DFT results

When the (110) surface of beta-RbCrCl3 (C2/m) (12.0 Å film) is calculated with GAM (remark: not the ground state; doubtful: the cells may differ in a second way, such as a distortion that only some of them made, so their differences needn't come from the stated change), the calculated electronic band gap is 0.5 eV.

We ran r2SCAN meta-GGA on an indium-on-gallium substitution (InGa) in cubic CoGaPdTi (F-43m) (1 in 8) and found that its density of electronic states g(E) within roughly 0.4 eV on either side of the Fermi level is 0.365 states/eV per atom, its spin polarization near the Fermi level is 30.29 % and its largest on-site spin moment is 1.603 Bohr magnetons.

We ran r2SCAN meta-GGA on tetragonal AuCo<sub>2</sub>CuN (P4/mmm) and found that its magnetization M is 0.6 μB/atom.

We ran optB88-vdW on the (110) facet of tetragonal Ag<sub>3</sub>Pt<sub>2</sub> (P4<sub>2</sub>/m) (8.9 Å film) and found that its density of electronic states g(E) within roughly 0.2 eV on either side of the Fermi level is 0.606 states/eV per atom.

When the (001) surface of Ta8Nb3 (C2/m) (10.9 Å film) is calculated with HISS (remark: doubtful: it includes the strain energy of another functional's geometry), the surface energy σ is 3.1 J m⁻².

We ran r²SCAN+rVV10 on the (010) facet of orthorhombic AgAl<sub>3</sub> (Pmmn) (6.0 Å film) (remark: doubtful: it includes the strain energy of another functional's geometry) and found that its surface energy σ is 1.3 J m⁻².

We ran r2SCAN meta-GGA on the (100) facet of tetragonal Mg<sub>2</sub>N<sub>2</sub>Zn (I4/mmm) (7.8 Å film) and found that its mean nearest-neighbor separation is 1.910 Å, its film thickness measured between the outermost atomic centers is 6.795 Å and its separation of the closest pair of atoms is 1.810 Å.

We ran DFT (PBEsol) on a chlorine-on-oxygen substitution (ClO) (3-fold site) in monoclinic AuCaO<sub>6</sub>Pt<sub>2</sub> (C2/m) (1 in 18) and found that its substitution energy E<sub>sub</sub> is 2.3 eV.

We ran HSEsol on the (101) facet of tetragonal Au<sub>4</sub>Ca<sub>5</sub>Ge (P4/mmm) (10.4 Å film) (remark: doubtful: it includes the strain energy of another functional's geometry) and found that its surface energy σ is 0.9 J m⁻².

When a thin (110)-oriented layer of BAs (boron arsenide) (about 12 Å thick, with Sb for the outermost As) is calculated with r²SCAN+D3(BJ) (remark: doubtful), the WF is 4.5 eV.

When an oxygen-on-nitrogen substitution (ON) (site 2 of 2) in triclinic MgNSc<sub>3</sub> (P1) (1 in 6) is calculated with DFT (PBEsol), the density of electronic states g(E) within roughly 0.4 eV on either side of the Fermi level is 0.963 states/eV per atom.

We ran WC on the (11-20) surface of In3Al2Sb5 (R3m) (6.8 Å film) and found that its CBM depth below vacuum is 4.4 eV.

We ran r²SCAN+SOC on monoclinic GeInRh<sub>8</sub>Sc<sub>4</sub>Zn<sub>2</sub> (C2/m) (remark: doubtful: it includes the strain energy of another functional's geometry) and found that its formation enthalpy is -0.9 eV atom⁻¹.

When the (100) facet of orthorhombic Ag<sub>2</sub>SnTe<sub>3</sub> (Cmc2<sub>1</sub>) (13.5 Å film) is calculated with DFT (PBEsol), the ionization energy is 4.7 eV.

When the (10-11) facet of hexagonal Co<sub>6</sub>Si<sub>6</sub>Ta (P6/mmm) (10.9 Å film) is calculated with HISS (remark: doubtful: it includes the strain energy of another functional's geometry), the surface energy σ is 2.7 J m⁻².

We ran SevenNet-0 (machine-learned potential) on cubic Br<sub>3</sub>Ca<sub>3</sub>Sb (Pm-3m) and found that its volume per atom is 33 Å^3/atom.

We ran PET-OMAD-S+D3(BJ) (machine-learned potential) on YScInN3 (P4/nmm) and found that its formation enthalpy is -1.3 eV atom⁻¹.

We ran PBEsol+DMFT on rhombohedral NV<sub>2</sub>Zn (R-3m) and found that its highest long-lived on-site d-electron moment in the paramagnetic (PM) phase is 0.219 Bohr magnetons, its largest equal-time local magnetic moment of any d shell is 1.867 Bohr magnetons and its quasiparticle mass enhancement is 1.344.

We ran r2SCAN meta-GGA on the (110) surface of rutile VO2 (P42/mnm) (9.6 Å film) and found that its WF is 5.7 eV. As measured, VO2 (P21/c) has a work function of 4.81 eV.

We ran DD-RSH-CAM on a neutral vacancy on the sulfur sublattice (VS) (site 2 of 3) in monoclinic CuS<sub>4</sub>SrTa (P2<sub>1</sub>/m) (28-atom cell) and found that its calculated max. energy gap near E<sub>F</sub> is 2.952 eV and its calculated HOMO-LUMO energy gap ΔE<sub>HL</sub> is 2.952 eV.

We ran HSE03 on O substituting for C (site 4 of 5) in W2Mo2CrC5 (Amm2) (1 in 25) and found that its density of electronic states g(E) within roughly 0.4 eV on either side of the Fermi level is 0.141 states/eV per atom.

We ran rMS-RPBEl on the (110) surface of CaAu3Sn3 (P21/m) (8.0 Å film) (remark: doubtful: it includes the strain energy of another functional's geometry) and found that its surface energy σ is 0.5 J m⁻².

We ran HSE06 hybrid DFT on the (110) surface of Ti5WCo4 (P4/mmm) (4.3 Å film) (remark: doubtful: it includes the strain energy of another functional's geometry) and found that its surface energy σ is 2.1 J m⁻².

We ran DFT (PBEsol) on substitutional beryllium (BeCr) (12-fold site) in A15 chromium metal (1 in 32) and found that its density of electronic states g(E) within roughly 0.4 eV on either side of the Fermi level is 0.842 states/eV per atom.